DFT results

| Crystal | Space group | System | Theory | Remark | EA [eV] |
|---|---|---|---|---|---|
| ordered Sn0.625Ge0.375O | Pmm2 | nanosheet, thickness of 2 layers | TM | doubtful | 3.97 |
| RbCaBrI2 | P21/m | (010) surface, 4.6 Å film | HSE06 | - | 2.08 |
| CaLaAgTe3(010) | P2_1/m | film 6.5 angstroms in thickness | r2SCAN | - | 3.80 |
| ordered GaP0.6As0.4(010) | Cm | film 3.9 angstroms in thickness | HSE06 | - | 3.44 |
| NaAgC2(110) | P4/mmm | film 13.1 angstroms in thickness | PBEsol | - | 3.99 |
| K4BeP2 | R-3m | (11-20) surface, 8.3 Å film | WC | - | 2.62 |
| In4AlAs3Sb2(11-20) | R3m | film 8.7 angstroms in thickness | PBEsol | - | 3.98 |
| SrBeSbH(11-20) | P3m1 | film 4.2 angstroms in thickness | LDA | - | 3.19 |
| BiSbSeTe2 | - | Sn on the Sb site (Sn_Sb) in a sheet, sublattice concentration 1/7 | HSE12s | doubtful | 4.93 |
| BiSeBr | - | S substituting for Se in a sheet, 1 in 12 | r2SCAN | doubtful | 4.56 |
| CdZnSSe(010) | Pm | film 18.1 angstroms in thickness | PBEsol | - | 4.30 |
| Ca2SF2 | - | (11-20)-oriented slab, film thickness ~10 Å, plane indexed on the ordered lattice | HSE06 | - | 1.27 |
| ordered AlP0.5As0.5(11-20) | P-6m2 | film 5.5 angstroms in thickness | r2SCAN | - | 5.59 |
| BeZnS2 | Pmn21 | (110) surface, 9.7 Å film | TASK | - | 2.53 |
| InSbTe3 | Pnma | nanosheet, 1L | rVV10 | - | 4.31 |
| TlF3(010) | Pnma | film 10.6 angstroms in thickness | r2SCAN | - | 7.76 |